the reaction MoO2Cl2(g) + CH3OH(g) → Mo(s) + CO2(g) + 2 HCl(g) + H2O(g) by r2SCAN+rVV10//rev-vdW-DF2 (remark: this method missed its lab check, putting depositions too far uphill) → electronic reaction energy 1.36 eV, reaction free energy with each gas at 1 bar (200 °C) 0.04 eV, reaction free energy with each gas at 1 bar (300 °C) -0.20 eV, reaction free energy with each gas at 1 bar (400 °C) -0.44 eV
reaction Ru(tmm)(CO)3(g) + 11 O3(g) → Ru(s) + 7 CO2(g) + 3 H2(g) + 11 O2(g), tmm: trimethylenemethane by optB88-vdW//rev-vdW-DF2 (remark: this method missed its lab check, putting depositions too far uphill) → electronic reaction energy -38.07 eV, reaction free energy with each gas at 1 bar (200 °C) -44.00 eV, reaction free energy with each gas at 1 bar (300 °C) -45.17 eV, reaction free energy with each gas at 1 bar (400 °C) -46.33 eV